Calculated properties

Compound	Space group	System	Functional	Remark	Result	observed
CuPt-ordered In0.5Ga0.5P	-	-1.5% biaxial strain in the (0001) plane	DFT-LDA	-	me* 0.09 mₑ	In0.5Ga0.5P (partially ordered, R3m): electron mass 0.08 m_e (film, from linear shift of interface free-electron to acceptor line in GaAs/In0.5Ga0.5P heterostructure, magneto-photoluminescence)
orthorhombic SbAl3P3As	Pmm2	-	MACE-MPA-0 (machine-learned potential)	without LO-TO splitting	top zone-centre optical mode 399 cm-1	-
LaO	Fm-3m	on the lattice of NdO	DFT (PBE)	-	mean NN distance 2.517 Å; mean distance d_avg of the 6 nearest atoms from the La site 2.517 Å	-
trigonal Sn2ZnNi	P-3m1	-1.5% biaxial strain in the (11-20) plane	MS2	-	calculated bandgap energy 0.00 eV	-
trigonal Al3NSb2	P3m1	on the lattice of Al3NAs2	TPSS	-	density of states within about 0.2 eV of the Fermi energy 0.298 states/eV per atom	-
GeSn3C4	R3m	-	DFT (PBEsol)	-	ρ_calc 6.476 g/cm3; mean NN distance 2.023 Å; a 3.159 Å; unit-cell parameter c 42.45 Å; mean distance between the Sn site and its first-shell neighbors 2.136 Å	-
rhombohedral Zr3CN	R-3	-1% biaxial strain in the (0001) plane	DFT (PBEsol)	-	calculated bandgap energy 0.00 eV	-
ZrTi3O8	Cm	-	PW91	-	calculated bandgap energy 2.27 eV	-